C20H8Br2Mn2O8S2 (P-1, #2) was studied in rVV10 (remark: doubtful), where its electron band mass equals 3.61 m₀.

C11H20N2Se3 (P1) was studied in rVV10 (remark: doubtful), where its electron band mass equals 3.52 m₀.

MgSc2S4 (R-3m, #166) (sheared by +5.4% between the [11-20] and [1-100] axes) was studied in rev-vdW-DF2, where its electron band mass equals 1.38 m₀.

Within DFT (LDA), BaIn2O4 (R-3m) is found to have an electron band mass of 0.35 m₀.

Within DFT-r2SCAN, cubic CaSiO3 perovskite (under 9 GPa) is found to have an electron band mass of 0.40 m₀.

Mg5VO6 (C2/m, #12) was studied in DFT-PBEsol, where its electron band mass equals 0.35 m₀.

Within DFT-PBEsol, ZnN6 (C2, #5) (remark: doubtful) is found to have an electron band mass of 1.35 m₀.

Be2Zn5Se2Te5 (R3m, #160) was studied in DFT-r2SCAN, where its electron band mass equals 0.18 m₀.

Within DFT-PBEsol, ZnS (P6_3mc, #186) (+2.25% [1-100] uniaxial strain, lateral dimensions fixed) is found to have an electron band mass of 0.16 m₀. In experiments on unstrained ZnS (hexagonal (C6v)), the electron mass is 0.28 m_e (single crystal).

Within DFT-r2SCAN, HfZr2SiC4 (P3m1, #156) is found to have an electron band mass of 0.55 m₀.

Li3RhH6 (C2/m, #12) was studied in DFT-r2SCAN (remark: doubtful), where its electron band mass equals 0.97 m₀.

Within EV93, C6H22Br4N2Sn (P-1, #2) is found to have an electron band mass of 1.17 m₀.

Within rev-vdW-DF2, Ga4TeSe3 (P63mc) (+1.5% uniaxial strain along [1-100]) (remark: doubtful: the gap is so narrow that the bands may be inverted) is found to have an electron band mass of 0.06 m₀.

Within rVV10, Sn2H2Cl4 (P2_1/c, #14) (under 2 GPa) is found to have an electron band mass of 1.06 m₀.

SrIn2SnO6 (R-3, #148) (under biaxial strain of +1% in the (0001) plane) was studied in DFT-r2SCAN, where its electron band mass equals 0.33 m₀.

Within r2SCAN+D3(BJ), In2Ga4TeS3Se2 (Cm, #8) (sheared by +3% between the [010] and [001] axes) is found to have an electron band mass of 0.27 m₀.

MgBeZn2S4 (I-42m, #121) was studied in DFT-PBEsol, where its electron band mass equals 0.24 m₀.

Mg2LuBiO6 (R3, #146) was studied in DFT (LDA), where its electron band mass equals 0.41 m₀.

Na2InBiBr6 (R3, #146) was studied in DFT-r2SCAN, where its electron band mass equals 1.03 m₀.

Within DFT-PBEsol, CdBe2S3 (Cc) is found to have an electron band mass of 0.43 m₀.

ordered AlP0.75As0.25 (R3m, #160) (with the lattice vectors of Ga4P3As) was studied in DFT-HSE06, where its electron band mass equals 0.31 m₀.

Within SCAN, PbGe3O8 (C2/m, #12) (uniaxially strained by -1.6% along [010]) is found to have an electron band mass of 0.20 m₀.

Within DFT-PBEsol, ordered Sn2HgS1.5Te1.5 (Pm, #6) (under 4 GPa) (remark: doubtful: the gap is so narrow that the bands may be inverted) is found to have an electron band mass of 0.15 m₀.

Within rVV10, C14H4Se12 (P2_1, #4) (remark: doubtful: two programs disagree under rVV10) is found to have an electron band mass of 3.43 m₀.